transition-state theory on r²SCAN+rVV10 predicts that the reaction [C5H7O2]* + Mo(NMe2)4 → NMe2* + [C5H7O2]Mo(NMe2)3* (Mo(NMe2)4 = tetrakis(dimethylamido)molybdenum) at a full inhibitor layer of acetylacetone (enol) (bound by Hacac → C5H7O2* + ½ H2; 2.7 per nm²), less one molecule per cell, on clean (110) surface of tungsten (1.48 nm² cell, gas at 10 Pa) (remark: not checked against measurements; from a constrained structure, not a true saddle; with estimated vibrations) has a log10 of the net turnover frequency in s⁻¹ at 150 °C, neglecting competing reactions of -23.0, a log10 of the net turnover frequency in s⁻¹ at 250 °C, neglecting competing reactions of -19.8 and a log10 of the net turnover frequency in s⁻¹ at 350 °C, neglecting competing reactions of -17.6. r²SCAN+rVV10 with PBEsol's Born charges and ε∞ predicts that (Zn, Nb) co-doped SrTiO3 perovskite (1 Zn and 2 Nb on Ti sites per 4 f.u.) (lowest arrangement found, stress-free, space group P1, pseudocubic axes a ≤ b ≤ c, single domain at 0 K and fixed strain) (remark: this method missed its lab check; a very soft mode makes the permittivity uncertain along one axis; the cell is polar, so this may be a frozen ferroelectric's response; omits the quantum motion that keeps real SrTiO3 non-polar) has a smallest eigenvalue of the static dielectric tensor of 48.5, a second-largest principal static dielectric constant of 65.0 and a largest principal static dielectric constant of 324.